Computed values

compound  symmetry  case  method  remark  low-frequency dielectric constant
RbBeAs  #194  -  PBEsol  doubtful  10.7
Rb2PtC6N6  #162  -  PBEsol  -  3.5
ScGaAl2O6  #164  -  PBEsol  -  14.7
Mg2SrUO6  #148  -  PBEsol  -  12.7
ordered K0.5Na0.5TaO3  #38  (100) in-plane biaxial strain of +3%  PBEsol  -  36.9
Zr4N2O5  I4cm  -2% biaxial strain in the (110) plane  r2SCAN  -  24.8
AgTlGeF6  #216  -  PBEsol  -  11.0
ordered LiTaSe1.5S0.5  #156  -  PBEsol  -  15.4